| compound | system | method | remark | O–Si separation at the saddle point for the bond that forms [Å] | C-C separation at the saddle point (bond formed in the reaction) [Å] | Si–C separation at the saddle point for the bond that breaks [Å] | TS imaginary frequency (lower bound) [cm^-1] |
|---|---|---|---|---|---|---|---|
| methylated a-SiO2 (SiOCH model) with 2.8 Si-CH3 and 1.4 OH per nm² | reaction benzaldehyde → C7H6O(CH3)* (in which the surface's Si-C bond parts, with what it took from the surface in brackets), 1.45 nm² cell | r2SCAN+rVV10 | one patch of a glass that a learned potential made; the slab may have a lower form | 1.81 | 2.10 | 2.19 | 725 |